First-principles data

Task: estimate the HSE06 on r2SCAN geometries result for an In atom (bonded to 6 O at 2.14 to 2.28 Å) (the lower in coupling of 2 such) in amorphous InZnO_x (In/Zn = 2/1) (defect-free, quenched sample 6) (remark: such values missed their lab check, which had only other elements; a learned potential made the glass).
Answer: quadrupole coupling C_Q of ¹¹⁵In -141 MHz

Task: estimate the r²SCAN result for an In atom (bonded to 5 O; to 6 O without the defect; 3.06 Å from the defect) at interstitial H (charge -1; as a hydroxyl; nearest metals In at 2.6 Å, Ga at 2.8 Å, In at 2.9 Å, Ga at 3.0 Å and In at 3.1 Å) in a-InGaZnO (In:Ga:Zn = 2:3:1) (remark: such values missed their lab check, which had only other elements; a learned potential made the glass; metals trap two of the electrons, and in HSE06 such forms are almost never as stable as charge +1; includes a lasting rearrangement of the glass).
Answer: quadrupole coupling C_Q of ¹¹⁵In 239 MHz and field-gradient asymmetry η 0.15

Task: estimate the LAK on r2SCAN geometries result for an In atom (bonded to 6 O; 3.55 Å from the defect) at interstitial H (charge +1; as a hydroxyl; nearest metals In at 2.7 Å, In at 2.7 Å, In at 2.8 Å, Ga at 3.0 Å and Ga at 3.4 Å) in amorphous In-Ga oxide (In:Ga = 1:1) (remark: such values missed their lab check, which had only other elements; a learned potential made the glass).
Answer: quadrupole coupling C_Q of ¹¹⁵In -392 MHz

Task: estimate the r²SCAN result for an In atom (with a share of the trapped electrons; neighbours O at 2.05, 2.13, 2.18 and 2.19 Å; nearest metal Zn at 2.84 Å; 6.68 Å from the defect) at interstitial H (charge -1; as a hydroxyl; nearest metals Zn at 2.5 Å, Zn at 2.5 Å, Zn at 2.5 Å, Zn at 2.8 Å and Ga at 3.2 Å) in a-InGaZnO (In:Ga:Zn = 1:1:4) (remark: such values missed their lab check, which had only other elements; a learned potential made the glass; it may ionize in a larger cell; metals trap two of the electrons, and in HSE06 such forms are almost never as stable as charge +1).
Answer: quadrupole coupling C_Q of ¹¹⁵In 184 MHz and field-gradient asymmetry η 0.29

Task: estimate the HSE06 on r2SCAN geometries result for an In atom (bonded to 6 O at 2.12 to 2.34 Å) in a-InGaZnO (In:Ga:Zn = 3:1:1) (defect-free, quenched sample 5) (remark: such values missed their lab check, which had only other elements; a learned potential made the glass).
Answer: quadrupole coupling C_Q of ¹¹⁵In -115 MHz

Task: estimate the r²SCAN result for an In atom (bonded to 4 O; to 5 O without the defect; 3.27 Å from the defect) at an O vacancy holding two H (charge +2; as one H on metal and a hydroxyl; the missing O was bonded to 2 In and 2 Zn; nearest metals Zn at 1.9 Å, In at 2.4 Å, Zn at 2.7 Å, In at 2.7 Å and Zn at 3.1 Å) in amorphous InZnO_x (In/Zn = 1/2) (remark: such values missed their lab check, which had only other elements; a learned potential made the glass).
Answer: quadrupole coupling C_Q of ¹¹⁵In 268 MHz and field-gradient asymmetry η 0.74

Task: estimate the HSE06 on r2SCAN geometries result for an In atom (bonded to 5 O; 2.65 Å from the defect) at an O vacancy with one H 2.8 Å away (charge -1; as H on metal; the missing O was bonded to 2 Ga and 2 Zn; the metals nearest to the vacant site are Ga at 1.5 Å, Ga at 1.6 Å, Zn at 2.5 Å, Zn at 2.8 Å and Ga at 3.6 Å) in low-density non-crystalline InGaZnO4 (mass density 5.24 g/cm³) (remark: such values missed their lab check, which had only other elements; a learned potential made the glass; metals trap two of the electrons, and in HSE06 such forms are almost never as stable as charge +1).
Answer: quadrupole coupling C_Q of ¹¹⁵In 235 MHz

Task: estimate the r²SCAN result for an In atom (bonded to 5 O and 1 H; to 6 O without the defect; 1.86 Å from the defect) at an O vacancy holding two H (charge 0; as two H on metals; the missing O was bonded to 2 In, 1 Ga and 1 Zn; nearest metals Zn at 2.1 Å, In at 2.2 Å, Ga at 2.3 Å, In at 2.4 Å and In at 3.3 Å) in a-InGaZnO (In:Ga:Zn = 1:2:1) (remark: such values missed their lab check, which had only other elements; a learned potential made the glass).
Answer: quadrupole coupling C_Q of ¹¹⁵In 348 MHz and field-gradient asymmetry η 0.16

Q: What does r²SCAN give for an In atom (bonded to 6 O; 3.58 Å from the defect) at interstitial H (charge -1; as a hydroxyl; nearest metals Ga at 2.4 Å, In at 2.6 Å, In at 2.7 Å, In at 2.8 Å and In at 2.9 Å) in amorphous InGaO_x (In/Ga = 3/1) (remark: such values missed their lab check, which had only other elements; a learned potential made the glass; metals trap two of the electrons, and in HSE06 such forms are almost never as stable as charge +1; includes a lasting rearrangement of the glass)?
A: The quadrupole coupling C_Q of ¹¹⁵In is 150 MHz and the field-gradient asymmetry η is 0.66.

Task: estimate the r²SCAN result for an In atom (bonded to 6 O; 3.51 Å from the defect) at interstitial H (charge -1; as H on metal; nearest metals In at 1.8 Å, In at 2.7 Å, Zn at 2.9 Å, In at 2.9 Å and Zn at 3.5 Å) in amorphous InZnO_x (In/Zn = 1/1) (remark: such values missed their lab check, which had only other elements; a learned potential made the glass; the structure isn't a minimum in HSE06; usually not the lowest form at this charge).
Answer: quadrupole coupling C_Q of ¹¹⁵In 91 MHz and field-gradient asymmetry η 0.33

Task: estimate the HSE06 on r2SCAN geometries result for an In atom (bonded to 7 O; 3.92 Å from the defect) at interstitial H (charge -1; as H on metal; nearest metals In at 1.8 Å, In at 1.9 Å, In at 2.9 Å, In at 3.0 Å and Ga at 3.7 Å) in amorphous InGaO_x (In/Ga = 2/1) (remark: such values missed their lab check, which had only other elements; a learned potential made the glass; usually not the lowest form at this charge).
Answer: quadrupole coupling C_Q of ¹¹⁵In -281 MHz

Q: What does r²SCAN give for an In atom (with a share of the trapped electrons; neighbours O at 2.06, 2.15 and 2.33 Å; nearest metal Zn at 2.61 Å; 5.18 Å from the defect) at interstitial H (charge -1; as a hydroxyl; nearest metals Zn at 2.3 Å, Zn at 2.3 Å, Zn at 2.5 Å, Zn at 2.5 Å and In at 2.6 Å) in amorphous InZnO_x (In/Zn = 1/5) (remark: such values missed their lab check, which had only other elements; a learned potential made the glass; it may ionize in a larger cell; metals trap two of the electrons, and in HSE06 such forms are almost never as stable as charge +1)?
A: The quadrupole coupling C_Q of ¹¹⁵In is -374 MHz and the field-gradient asymmetry η is 0.58.